BEEF-vdW on rev-vdW-DF2 geometries gives an ordered monolayer of the alkyne C8H6 (R-C≡CH → RCC* + ½ H2, R = phenyl) on bare Cu(111) (3.64 molecules per nm², 1 per cell) (remark: not checked against measurements) a reaction energy per molecule (from the uncoated surface and the gas, negative if favourable) of -0.63 eV and a work function of the uncoated surface of 4.98 eV.